First-principles data

hydroxylated monoclinic HfO2(-111), with 2.3 terminal OH and 2.3 bridging OH per nm², tricarbonyl(2,3-dimethylbutadiene)ruthenium adsorbed, 1.31 nm² cell, gas at 10 Pa by transition-state theory on HSE06-D3(BJ)//r2SCAN+rVV10 (remark: not checked against measurements) -> log10 of the equilibrium fractional coverage by the intact molecule at 250 °C, ignoring reactions -5.0